Calculated properties

Compound	Symmetry	Case	Theory	Remark	Result
NiAl	Pm3̄m, #221	freestanding 1.42 nm (110) film, 7 atomic layers, 300 K, current along [001]	RPBE on rescaled r2SCAN geometries	not checked against measurements	ballistic conductance per unit width for a Fermi level shift of -0.2 eV 17.0 G₀/nm; ballistic conductance per unit width for a Fermi level shift of -0.1 eV 16.9 G₀/nm; ballistic conductance per unit width for a Fermi level shift of +0.1 eV 16.9 G₀/nm; ballistic conductance per unit width for a Fermi level shift of +0.2 eV 16.9 G₀/nm
Mo₂N	I4₁/amd, #141	freestanding 0.4 nm (001) film, 6 atomic layers, 300 K, current along the more conductive in-plane <100> axis	RPBE on rescaled r2SCAN geometries	not checked against measurements	ballistic conductance per unit width for a Fermi level shift of -0.2 eV 3.18 G₀/nm; ballistic conductance per unit width for a Fermi level shift of -0.1 eV 3.36 G₀/nm; ballistic conductance per unit width for a Fermi level shift of +0.1 eV 5.03 G₀/nm; ballistic conductance per unit width for a Fermi level shift of +0.2 eV 5.05 G₀/nm
Ir	Fm3̄m, #225	freestanding 1.16 nm (100) film, 6 atomic layers, with 6.7 F atoms/nm² adsorbed in an ordered layer on the top face, 300 K, current along [001]	PBEsol + non-self-consistent spin-orbit coupling on rescaled r2SCAN geometries	not checked against measurements	ballistic conductance per unit width for a Fermi level shift of -0.2 eV 18.9 G₀/nm; ballistic conductance per unit width for a Fermi level shift of -0.1 eV 17.9 G₀/nm; ballistic conductance per unit width for a Fermi level shift of +0.1 eV 17.4 G₀/nm; ballistic conductance per unit width for a Fermi level shift of +0.2 eV 17.5 G₀/nm
Os	P6₃/mmc, #194	freestanding 4.1 nm (0001) film, 19 atomic layers, 300 K, current along [1-100]	PBEsol on rescaled r2SCAN geometries	not checked against measurements; a lower magnetic state may have been missed	ballistic conductance per unit width 63.0 G₀/nm; Sharvin conductance per unit area 1.19 ×10¹⁵ S/m²; per-area ballistic conductance ratio (G/A)/(G/A)_bulk 1.05; bulk-normalized conductivity (CRTA, same τ as bulk) 0.979
MoP	P6̄m2, #187	freestanding 1.11 nm (0001) film, 7 atomic layers, both faces Mo-terminated, with 5.5 H atoms/nm² adsorbed in an ordered layer on the top face, 300 K, current along [1-100]	r2SCAN	not checked against measurements	ballistic conductance per unit width 7.70 G₀/nm; Sharvin conductance per unit area 0.536 ×10¹⁵ S/m²; per-area ballistic conductance ratio (G/A)/(G/A)_bulk 0.903; bulk-normalized conductivity (CRTA, same τ as bulk) 0.445; ballistic conductance relative to the clean film along the same crystal direction 0.928
Cu	Fm3̄m, #225	freestanding 0.76 nm (110) film, 6 atomic layers, 300 K, current along [1-10]	r2SCAN	not checked against measurements	ballistic conductance per unit width for a Fermi level shift of -0.2 eV 12.3 G₀/nm; ballistic conductance per unit width for a Fermi level shift of -0.1 eV 12.7 G₀/nm; ballistic conductance per unit width for a Fermi level shift of +0.1 eV 13.2 G₀/nm; ballistic conductance per unit width for a Fermi level shift of +0.2 eV 12.6 G₀/nm
Al	Fm3̄m, #225	freestanding 1.15 nm (111) film, 5 atomic layers, with 7.3 O atoms/nm² adsorbed in an ordered layer on the top face, 300 K, current along [1-21]	PBEsol on rescaled r2SCAN geometries	not checked against measurements	ballistic conductance per unit width for a Fermi level shift of -0.2 eV 13.7 G₀/nm; ballistic conductance per unit width for a Fermi level shift of -0.1 eV 13.5 G₀/nm; ballistic conductance per unit width for a Fermi level shift of +0.1 eV 14.1 G₀/nm; ballistic conductance per unit width for a Fermi level shift of +0.2 eV 14.3 G₀/nm
CoAl	Pm3̄m, #221	freestanding 1.87 nm (111) film, 23 atomic layers, both faces Al-terminated, 300 K, current along [10-1]	PBEsol	not checked against measurements	ballistic conductance per unit width for a Fermi level shift of -0.2 eV 11.9 G₀/nm; ballistic conductance per unit width for a Fermi level shift of -0.1 eV 11.5 G₀/nm; ballistic conductance per unit width for a Fermi level shift of +0.1 eV 11.3 G₀/nm; ballistic conductance per unit width for a Fermi level shift of +0.2 eV 10.8 G₀/nm
IrAl	Pm3̄m, #221	freestanding 2.96 nm (110) film, 14 atomic layers, 300 K, current along [001]	PBEsol + non-self-consistent spin-orbit coupling on rescaled r2SCAN geometries	not checked against measurements	ballistic conductance per unit width for a Fermi level shift of -0.2 eV 16.5 G₀/nm; ballistic conductance per unit width for a Fermi level shift of -0.1 eV 15.7 G₀/nm; ballistic conductance per unit width for a Fermi level shift of +0.1 eV 15.4 G₀/nm; ballistic conductance per unit width for a Fermi level shift of +0.2 eV 16.5 G₀/nm
TaAs	I4₁md, #109	freestanding 1.17 nm (001) film, 8 atomic layers, unlike faces with the top one Ta-terminated, 300 K, current along the less conductive in-plane <100> axis	RPBE on rescaled r2SCAN geometries	not checked against measurements; a lower magnetic state may have been missed	ballistic conductance per unit width for a Fermi level shift of -0.2 eV 6.03 G₀/nm; ballistic conductance per unit width for a Fermi level shift of -0.1 eV 4.98 G₀/nm; ballistic conductance per unit width for a Fermi level shift of +0.1 eV 3.63 G₀/nm; ballistic conductance per unit width for a Fermi level shift of +0.2 eV 3.90 G₀/nm
W	Im3̄m, #229	freestanding 0.67 nm (110) film, 3 atomic layers, with 7 H atoms/nm² adsorbed in an ordered layer on the top face, 300 K, current along [001]	PBEsol + non-self-consistent spin-orbit coupling on rescaled r2SCAN geometries	not checked against measurements	ballistic conductance per unit width 8.23 G₀/nm; Sharvin conductance per unit area 0.953 ×10¹⁵ S/m²; per-area ballistic conductance ratio (G/A)/(G/A)_bulk 1.07; bulk-normalized conductivity (CRTA, same τ as bulk) 0.771; ballistic conductance relative to the clean film along the same crystal direction 0.726
RuSi	Pm3̄m, #221	freestanding 1.9 nm (100) film, 13 atomic layers, both faces Si-terminated, 300 K, current along [010]	RPBE on rescaled r2SCAN geometries	not checked against measurements	ballistic conductance per unit width 16.2 G₀/nm; Sharvin conductance per unit area 0.656 ×10¹⁵ S/m²; per-area ballistic conductance ratio (G/A)/(G/A)_bulk 1.48; bulk-normalized conductivity (CRTA, same τ as bulk) 0.802
Nb	Im3̄m, #229	freestanding 1.17 nm (110) film, 5 atomic layers, 300 K, current along [001]	r2SCAN	not checked against measurements	ballistic conductance per unit width 24.8 G₀/nm; Sharvin conductance per unit area 1.64 ×10¹⁵ S/m²; per-area ballistic conductance ratio (G/A)/(G/A)_bulk 0.859; bulk-normalized conductivity (CRTA, same τ as bulk) 0.801
Pt	Fm3̄m, #225	freestanding 0.9 nm (111) film, 4 atomic layers, 300 K, current along [10-1]	PBEsol + non-self-consistent spin-orbit coupling	not checked against measurements	ballistic conductance per unit width for a Fermi level shift of -0.2 eV 19.0 G₀/nm; ballistic conductance per unit width for a Fermi level shift of -0.1 eV 19.1 G₀/nm; ballistic conductance per unit width for a Fermi level shift of +0.1 eV 16.1 G₀/nm; ballistic conductance per unit width for a Fermi level shift of +0.2 eV 15.9 G₀/nm
Al₃Sc	Pm3̄m, #221	freestanding 0.72 nm (110) film, 5 atomic layers, both faces Al-terminated, with 4.2 O atoms/nm² adsorbed in an ordered layer on the top face, 300 K, current along [1-10]	RPBE on rescaled r2SCAN geometries	not checked against measurements	ballistic conductance per unit width for a Fermi level shift of -0.2 eV 3.23 G₀/nm; ballistic conductance per unit width for a Fermi level shift of -0.1 eV 2.80 G₀/nm; ballistic conductance per unit width for a Fermi level shift of +0.1 eV 2.89 G₀/nm; ballistic conductance per unit width for a Fermi level shift of +0.2 eV 3.12 G₀/nm
WSi₂	I4/mmm, #139	freestanding 0.68 nm (110) film, 3 atomic layers, with 5.6 O atoms/nm² adsorbed in an ordered layer on the top face, 300 K, current along [1-1-1]	PBEsol + non-self-consistent spin-orbit coupling on rescaled r2SCAN geometries	not checked against measurements	ballistic conductance per unit width 5.52 G₀/nm; Sharvin conductance per unit area 0.628 ×10¹⁵ S/m²; per-area ballistic conductance ratio (G/A)/(G/A)_bulk 3.84; bulk-normalized conductivity (CRTA, same τ as bulk) 1.77; ballistic conductance relative to the clean film along the same crystal direction 0.813
CoSi2	Fm-3m	free-standing 1.24 nm thick (100) film, 9 atomic layers, both faces Si-terminated, with 7.1 F atoms/nm² adsorbed in an ordered layer on the top face, 300 K, current along [011]	r2SCAN	not checked against measurements	ballistic conductance per unit width for a Fermi level shift of -0.2 eV 12.7 G₀/nm; ballistic conductance per unit width for a Fermi level shift of -0.1 eV 12.4 G₀/nm; ballistic conductance per unit width for a Fermi level shift of +0.1 eV 12.1 G₀/nm; ballistic conductance per unit width for a Fermi level shift of +0.2 eV 10.9 G₀/nm
VSi₂	P6₂22, #180	freestanding 0.35 nm (101̄0) film, 5 atomic layers, both faces Si-terminated and cut 0.64 Å above the next Si layer, 300 K, current along [1-210]	PBEsol on rescaled r2SCAN geometries	not checked against measurements; functionals differ widely on its moments	ballistic conductance per unit width for a Fermi level shift of -0.2 eV 3.79 G₀/nm; ballistic conductance per unit width for a Fermi level shift of -0.1 eV 3.57 G₀/nm; ballistic conductance per unit width for a Fermi level shift of +0.1 eV 3.98 G₀/nm; ballistic conductance per unit width for a Fermi level shift of +0.2 eV 4.07 G₀/nm
RhSi	P213	free-standing 0.54 nm thick (111) film, 8 atomic layers, unlike faces with the top one Rh-terminated and cut 0.81 Å above the next Si layer, 300 K, current along [10-1]	PBEsol + non-self-consistent spin-orbit coupling on rescaled r2SCAN geometries	not checked against measurements	ballistic conductance per unit width 2.54 G₀/nm; Sharvin conductance per unit area 0.365 ×10¹⁵ S/m²; per-area ballistic conductance ratio (G/A)/(G/A)_bulk 3.69; bulk-normalized conductivity (CRTA, same τ as bulk) 2.39
RhAl	Pm-3m	free-standing 0.63 nm thick (110) film, 3 atomic layers, with 8 N atoms/nm² adsorbed in an ordered layer on the top face, 300 K, current along [1-10]	PBEsol on rescaled r2SCAN geometries	not checked against measurements; functionals differ widely on its moments	ballistic conductance per unit width for a Fermi level shift of -0.2 eV 5.90 G₀/nm; ballistic conductance per unit width for a Fermi level shift of -0.1 eV 5.56 G₀/nm; ballistic conductance per unit width for a Fermi level shift of +0.1 eV 4.03 G₀/nm; ballistic conductance per unit width for a Fermi level shift of +0.2 eV 3.12 G₀/nm
NiSi	Pnma	free-standing 1.84 nm thick (010) film, 11 atomic layers, 300 K, current along [001]	PBEsol on rescaled r2SCAN geometries	not checked against measurements	ballistic conductance per unit width for a Fermi level shift of -0.2 eV 10.1 G₀/nm; ballistic conductance per unit width for a Fermi level shift of -0.1 eV 10.4 G₀/nm; ballistic conductance per unit width for a Fermi level shift of +0.1 eV 10.1 G₀/nm; ballistic conductance per unit width for a Fermi level shift of +0.2 eV 10.1 G₀/nm
PtSi	Pnma, #62	freestanding 0.84 nm (100) film, 12 atomic layers, both faces Si-terminated and cut 0.96 Å above the next Pt layer, 300 K, current along [010]	RPBE on rescaled r2SCAN geometries	not checked against measurements	ballistic conductance per unit width for a Fermi level shift of -0.2 eV 6.07 G₀/nm; ballistic conductance per unit width for a Fermi level shift of -0.1 eV 5.87 G₀/nm; ballistic conductance per unit width for a Fermi level shift of +0.1 eV 5.39 G₀/nm; ballistic conductance per unit width for a Fermi level shift of +0.2 eV 4.70 G₀/nm
CuAl₂	I4/mcm, #140	freestanding 3 nm (101) film, 48 atomic layers, both faces Al-terminated and cut 0.34 Å above the next Cu layer, 300 K, current along [010]	r2SCAN	not checked against measurements	ballistic conductance per unit width for a Fermi level shift of -0.2 eV 22.5 G₀/nm; ballistic conductance per unit width for a Fermi level shift of -0.1 eV 22.8 G₀/nm; ballistic conductance per unit width for a Fermi level shift of +0.1 eV 21.9 G₀/nm; ballistic conductance per unit width for a Fermi level shift of +0.2 eV 22.7 G₀/nm
Mo	Im3̄m, #229	freestanding 1.1 nm (100) film, 7 atomic layers, with 10.1 F atoms/nm² adsorbed in an ordered layer on the top face, 300 K, current along [001]	r2SCAN	not checked against measurements; its moments are unsure; a lower magnetic state may have been missed	ballistic conductance per unit width 13.3 G₀/nm; Sharvin conductance per unit area 0.931 ×10¹⁵ S/m²; per-area ballistic conductance ratio (G/A)/(G/A)_bulk 0.756; bulk-normalized conductivity (CRTA, same τ as bulk) 0.452